Simulation summary

- HfPtGe (space group #62): hybrid DFT (HSE06) energy of formation -1.07 eV per atom
- Ta₂WSi₂ (space group #127): MACE-MPA-0 (machine-learned potential) energy of formation -0.46 eV per atom
- MgHgO2 (space group C2/c): hybrid DFT (HSE06) calculated smallest direct gap 3.814 eV
- Ga₆AlInAs₆Sb₂ (space group #6): DFT (r2SCAN) mean distance from Al to its 4 nearest neighbours 2.521 Å, mean distance from In to its 4 nearest neighbours 2.656 Å
- Hf₂ZrIrAu₂Al₃ (space group #38), Ti dopant on a Zr site (Ti_Zr), 1 out of 4: MS1 (remark: doubtful: it includes the strain energy of another functional's geometry) substitution energy 0.58 eV
- Ta3WTi2C6 (space group P-1), neutral Ta vacancy (site 1 of 2), 24-atom cell: N12 density of states within about 0.4 eV of the Fermi level 0.288 states/eV per atom
- Ba2CuZn (space group P63/mmc), (10-10) surface, 3.9 Å film: DFT (r2SCAN) mean distance to the nearest neighbour 2.839 Å, distance between the film's outermost nuclei 2.870 Å, shortest distance between two atoms 2.536 Å
- Cd₂Hg₃Zn₂Te₇ (space group #8), neutral Te monovacancy (V_Te) (site 2 of 7), supercell size: 42 atoms, reference: pure elements: vdW-DF3-opt1 (remark: doubtful: it includes the strain energy of another functional's geometry) defect formation energy 1.38 eV
- Li6P2Te3Se5 (space group P1): DFT (LDA) (remark: doubtful: it includes the strain energy of another functional's geometry) energy of mixing from Li3PSe4 and Li3PTe4 in the Pmn21 structure 1.519 meV/atom
- BeGeN2 (space group Pna21), (100) surface, 7.7 Å film: hybrid DFT (HSE06) ionization potential 6.15 eV
- Co₂NiCu (space group #160): SevenNet-0 (machine-learned potential) shear modulus (Hill average) 54.74 GPa, Young's modulus (Hill average) 147.5 GPa, elastic constant C11 304.9 GPa, elastic constant C12 142.9 GPa, elastic constant C13 91.19 GPa, elastic constant C33 224.5 GPa
- Cu2ZnSiS2Te2 (space group Fmm2): DFT (r2SCAN) volume 22.0 Å³ per atom